Simulation summary

We ran r2SCAN+SOC on NaSc(SO4)2 (C2/m) and found that its r²SCAN energy gap with spin-orbit interaction is 4.69 eV.
We ran r2SCAN+SOC on C₄H₁₂O₆P₂ (#2) and found that its r²SCAN energy gap with spin-orbit interaction is 6.97 eV.
We ran r2SCAN+SOC on Ba₂YO₃Br (#129) and found that its r²SCAN energy gap with spin-orbit interaction is 3.90 eV.
We ran r2SCAN+SOC on Cs₂TlTaO₄ (#44) and found that its r²SCAN energy gap with spin-orbit interaction is 3.94 eV.
We ran r2SCAN+SOC on RaCu₂O₄ (#88) and found that its r²SCAN energy gap with spin-orbit interaction is 0.90 eV.
We ran r2SCAN+SOC on monoclinic ZnWO₄ and found that its r²SCAN energy gap with spin-orbit interaction is 3.28 eV.
When FePS (#14) is calculated with r2SCAN+SOC, the r²SCAN energy gap with spin-orbit interaction is 0.66 eV. In experiments on it, the band gap is 0.25 eV (arsenopyrite type, ceramic, thermal gap, from data above 500 K, resistivity versus temperature).
We ran r2SCAN+SOC on RbAlTiO₄ (#33) and found that its r²SCAN energy gap with spin-orbit interaction is 5.16 eV.
We ran r2SCAN+SOC on P₃BrCl₁₄ (#87) and found that its r²SCAN energy gap with spin-orbit interaction is 2.02 eV.
When NaCuHfSeS₂ (#63) is calculated with r2SCAN+SOC, the r²SCAN energy gap with spin-orbit interaction is 0.70 eV.
We ran r2SCAN+SOC on Na4MgH6 (Cc) and found that its r²SCAN energy gap with spin-orbit interaction is 3.77 eV.
When Ag8SF6 (R-3) is calculated with r2SCAN+SOC, the r²SCAN energy gap with spin-orbit interaction is 0.30 eV.
We ran r2SCAN+SOC on InTiNbO6 (P-31c) and found that its r²SCAN energy gap with spin-orbit interaction is 3.00 eV.
We ran r2SCAN+SOC on BaTcO4I (C2/m) and found that its r²SCAN energy gap with spin-orbit interaction is 0.56 eV.
When Rb5ICl4 (C2/m) is calculated with r2SCAN+SOC, the r²SCAN energy gap with spin-orbit interaction is 4.37 eV.
When NaLiPtO₃ (#11) is calculated with r2SCAN+SOC, the r²SCAN energy gap with spin-orbit interaction is 1.90 eV.
We ran r2SCAN+SOC on AgCu₂PS₄ (#121) and found that its r²SCAN energy gap with spin-orbit interaction is 1.62 eV.
When KMgRhF₆ (#74) is calculated with r2SCAN+SOC, the r²SCAN energy gap with spin-orbit interaction is 1.86 eV.
We ran r2SCAN+SOC on LiAc(SO₄)₂ (#164) and found that its r²SCAN energy gap with spin-orbit interaction is 6.31 eV.
We ran r2SCAN+SOC on KAgCl2 (Cmcm) and found that its r²SCAN energy gap with spin-orbit interaction is 2.65 eV.
We ran r2SCAN+SOC on LiHP2O6 (C2/c) and found that its r²SCAN energy gap with spin-orbit interaction is 6.57 eV.
When BaAg₂SiSe₂S₂ (#5) is calculated with r2SCAN+SOC, the r²SCAN energy gap with spin-orbit interaction is 1.07 eV.
When ordered Cd₀.₈Zn₀.₂Se (#160) is calculated with r2SCAN+SOC, the r²SCAN energy gap with spin-orbit interaction is 0.99 eV.
When Cs₄PbU₃S₁₂ (#229) is calculated with r2SCAN+SOC, the r²SCAN energy gap with spin-orbit interaction is 0.36 eV.
When MgSnF₆ (#225) is calculated with r2SCAN+SOC, the r²SCAN energy gap with spin-orbit interaction is 6.12 eV.
When ordered Rb₀.₅Li₀.₅GaH₄ (#148) is calculated with r2SCAN+SOC, the r²SCAN energy gap with spin-orbit interaction is 5.53 eV.
When C₈H₈Cl₄N₄Pt (#64) is calculated with r2SCAN+SOC, the r²SCAN energy gap with spin-orbit interaction is 2.35 eV.
We ran r2SCAN+SOC on C22H34O4 (P-1) and found that its r²SCAN energy gap with spin-orbit interaction is 4.72 eV.
When Cs₂Na₂CeSe₄ (#12) is calculated with r2SCAN+SOC, the r²SCAN energy gap with spin-orbit interaction is 0.86 eV.
We ran r2SCAN+SOC on langbeinite-type Ba₂Zr₂Si₃O₁₂ and found that its r²SCAN energy gap with spin-orbit interaction is 5.08 eV.
We ran r2SCAN+SOC on C10H10LiNO3 (C2) and found that its r²SCAN energy gap with spin-orbit interaction is 2.29 eV.
When BiF₄ (#139) is calculated with r2SCAN+SOC, the r²SCAN energy gap with spin-orbit interaction is 1.49 eV.